Calculated properties

With rev-vdW-DF2, we obtain for the dissociation of adsorbed CHNH₂ into adsorbed NH₂ and CH on the Al-terminated Al₃Ta(110) surface (remark: not checked against measurements) a ΔEr (each adsorbed species calculated separately) of -1.07 eV.